reaction SiH2N(C(CH3)(NCH3))(CH3)* ⟶ Me-amd* + SiH2* on a NiSi(010) slab terminated by Ni and Si (cell axes ordered b < a < c), Me-amd: N,N'-dimethylacetamidinate by rev-vdW-DF2 → d(N–Si) at the transition state for the bond being cleaved 2.60 angstrom, magnitude of the imaginary vibrational wavenumber at the saddle point, slab kept rigid 105 cm⁻¹, net Bader charge on the adsorbate in the activated complex -1.73 e, zero-point energy correction to the forward activation energy -0.05 eV